Simulation summary

Within r²SCAN+rVV10, ordered SnSe0.5Te0.5 [#8] (+0.5% [100] uniaxial strain) is found to have a longest distance from Te to its first shell of neighbours of 3.374 Å and a mean transverse strain of -0.061 %.
Within HSE06, K2SrCd2Te4 [#12] (-0.8% (010) biaxial strain) is found to have a longest distance from Te to its first shell of neighbours of 2.974 Å and a strain normal to the (010) plane of 0.336 %.
Bi5As4Te [#71] (at 2 GPa) was studied in r2SCAN, where its longest distance from Te to its first shell of neighbours equals 3.249 Å and its change in volume equals -3.074 %.
PdTeO3 [#11] (+1% (001) biaxial strain) was studied in r²SCAN+rVV10, where its longest distance from Te to its first shell of neighbours equals 1.961 Å and its strain normal to the (001) plane equals -0.859 %.
Within r2SCAN, Pb4Cu4TeSSe4 [P-1] (+2.4% biaxial strain in the (100) plane) is found to have a longest distance from Te to its first shell of neighbours of 2.700 Å and a strain normal to the (100) plane of -3.310 %.
TeSeO4 [Ima2] (-4.5% biaxial strain in the (100) plane) was studied in r2SCAN, where its longest distance from Te to its first shell of neighbours equals 2.225 Å and its strain normal to the (100) plane equals 0.511 %.
Rb2TeSeS4 [#1] (-1.2% [001] uniaxial strain) was studied in HSE06, where its longest distance from Te to its first shell of neighbours equals 2.872 Å and its mean transverse strain equals 0.522 %.
SnPb2TeO4Br2 [#38] (-2.4% (100) biaxial strain) was studied in HSE06, where its longest distance from Te to its first shell of neighbours equals 1.991 Å and its strain normal to the (100) plane equals 0.978 %.
Within r2SCAN, MnP-type ZrTe (at 2 GPa) is found to have a longest distance from Te to its first shell of neighbours of 3.063 Å and a change in volume of -2.089 %.
C12H10P2Te2 [#1] (at 4 GPa) was studied in rVV10, where its longest distance from Te to its first shell of neighbours equals 2.134 Å and its change in volume equals -16.53 %.
Within HSE06+D3, Bi2Te3 [#5] is found to have a longest distance from Te to its first shell of neighbours of 3.266 Å.
Sb2SSeTe [C2/m] (-3% biaxial strain in the (100) plane) was studied in rev-vdW-DF2, where its longest distance from Te to its first shell of neighbours equals 2.978 Å and its strain normal to the (100) plane equals 3.272 %.
Within r2SCAN, Cu2CdSnSeTe3 [#8] (-3% [100] uniaxial strain) is found to have a longest distance from Te to its first shell of neighbours of 2.823 Å and a mean transverse strain of 0.936 %.
Cs2PbTe2 [#72] (-2.4% (001) biaxial strain) was studied in HSE06, where its longest distance from Te to its first shell of neighbours equals 3.140 Å and its strain normal to the (001) plane equals 1.759 %.
Cu2CdGeSe2Te2 [#42] (-2.4% [100] uniaxial strain) was studied in r2SCAN, where its longest distance from Te to its first shell of neighbours equals 2.805 Å and its mean transverse strain equals 0.781 %.
Within r2SCAN, HgPb3Se2Te2 [#65] is found to have a longest distance from Te to its first shell of neighbours of 3.258 Å.
Within r²SCAN+D3(BJ), SnTeS4 [P-1] (-1% biaxial strain in the (100) plane) is found to have a longest distance from Te to its first shell of neighbours of 2.875 Å and a strain normal to the (100) plane of 0.457 %.
Within r²SCAN+rVV10, W4SeTe7 [Pm] (+0.8% uniaxial strain along [100]) is found to have a longest distance from Te to its first shell of neighbours of 2.748 Å and a mean transverse strain of -0.172 %.
Sn5CdTe6 [#12] (+2% [010] uniaxial strain) was studied in r2SCAN, where its longest distance from Te to its first shell of neighbours equals 3.229 Å and its mean transverse strain equals -0.619 %.
Within r²SCAN+rVV10, SnTe [#62] (+2.4% (100) biaxial strain) is found to have a longest distance from Te to its first shell of neighbours of 3.003 Å and a strain normal to the (100) plane of -0.911 %.
Within HSE06, SbIn3S4Te2 [Cm] (+1.6% uniaxial strain along [001]) is found to have a longest distance from Te to its first shell of neighbours of 3.021 Å.
C10H10O4Te2 [#2] (at 0.5 GPa) was studied in HSE06+D3, where its longest distance from Te to its first shell of neighbours equals 2.139 Å and its change in volume equals -4.023 %.
Within r2SCAN, In3GaTe4 [Pmmm] (-0.8% uniaxial strain along [010]) is found to have a longest distance from Te to its first shell of neighbours of 3.111 Å and a mean transverse strain of 0.209 %.
Within r2SCAN, PdSiTe [#29] (+1% (100) biaxial strain) is found to have a longest distance from Te to its first shell of neighbours of 2.845 Å and a strain normal to the (100) plane of -0.543 %.